Calculated properties

Crystal & Symmetry & Case & Theory & Calculated VBM–CBM gap [eV] & experiment \\
\hline
Zr$_3$Al$_3$C$_5$ (zirconium aluminum carbide) & P6$_3$/mmc & +3% uniaxial strain along [0001] & PBE & 0.00 & unstrained Zr3Al3C5 (P63/mmc): band gap 0 eV (metallic, no gap) \\